First-principles data

According to ωB97X-D3(BJ), gaseous Ni(CO)⁺ (doublet, cation of: carbonylnickel) has a Ni Hirshfeld charge of 0.72 e, a total Hirshfeld charge of the carbon monoxide ligand of 0.28 e, a Hirshfeld spin population on the Ni atom of 0.98 and a Hirshfeld Nα − Nβ for the carbonyl ligand of 0.02.

According to ωB97X-D3(BJ), gaseous NiMe2 (name: dimethylnickel) (remark: a ground state's spin is unsure) has a Ni Hirshfeld charge of 0.40 e, a net charge on each methyl ligand from Hirshfeld population analysis of -0.20 e, a Hirshfeld spin population on the Ni atom of 1.71 and a Hirshfeld spin population on each methyl ligand of 0.15.